Computed values

Formula; Space group; System; Method; Calculated E_gap [eV]
CoCrP; Pnma; (010) face, 3.5-Å-thick slab; HSE06; 0.00